Calculated properties

With HSE06 hybrid DFT, we obtain for Si on C's site next to Ti on Si's site in 4H-SiC (space group P63mc) (4H polytype, charge +1, spin 1/2, on the quasi-cubic site of C and the quasi-cubic site of Si, about C3v symmetry, nucleus: C with 4 Si at 1.88 to 1.89 Å, 3.31 Å from the atom with the most spin, mean of 3 alike) a smallest-magnitude principal component of the carbon-13 HFC tensor of 4.93 MHz, a principal ¹³C hyperfine coupling constant of intermediate magnitude of 5.16 MHz, a largest-magnitude principal value of the ¹³C hyperfine tensor of 13.5 MHz and a core-polarization contribution to the ¹³C isotropic hyperfine coupling constant of -2.92 MHz.

Calculations on a substitutional platinum impurity (Pt(C)) in diamond (carbon) (charge -1, spin 3/2, about Td symmetry, nucleus: C with 4 C at 1.52 to 1.55 Å, 3.94 Å from the atom with the most spin, mean of 12 alike) with HSE06 hybrid DFT yield a smallest-magnitude principal component of the carbon-13 HFC tensor of 12.3 MHz, a principal ¹³C hyperfine coupling constant of intermediate magnitude of 12.3 MHz, a largest-magnitude principal value of the ¹³C hyperfine tensor of 15.8 MHz and a core-polarization contribution to the ¹³C isotropic hyperfine coupling constant of -0.89 MHz.